Calculated properties

Within HSE06 hybrid DFT, near-interfacial O_i defect in an a-ZrO₂/a-Al₂O₃ stack (5.3 Å into amorphous ZrO₂ from interface 1, bonded to 1 O + 2 Zr at charge +2 and to 3 Zr at charge -2) (remark: one site in one model; this method missed its lab check; includes rebonding) is found to have a Franck–Condon (vertical) transition level from charge +1 to 0, above Ev of a-ZrO₂ of 3.29 eV, a Franck-Condon shift in the final state of the +1 → 0 charge transition of 1.72 eV, a Franck–Condon (vertical) transition level from charge 0 to +1, above Ev of a-ZrO₂ of 0.08 eV, a Franck-Condon shift in the final state of the 0 → +1 charge transition of 1.49 eV and an offset ΔQ of the potential energy minima in the configuration coordinate diagram, +1/0 of 8.0 amu^½ Å.